[r²SCAN] simple cubic elemental bismuth: bulk modulus K = 51 GPa; vs measured: Bi (R-3m): bulk modulus = 31.3 GPa (cast)
[PET-OMAD-S (machine-learned potential)] Ga2PAs (space group P3m1), on the lattice of In2PAs: bulk modulus K = 23 GPa
[PET-OMat-S (machine-learned potential)] Pd₂Ni₂GeSi₃ (space group Pm): bulk modulus K = 143 GPa
[PBEsol] Ga₃InSb₄ (space group R3m) (remark: doubtful: the cell isn't fully relaxed): bulk modulus K = 44 GPa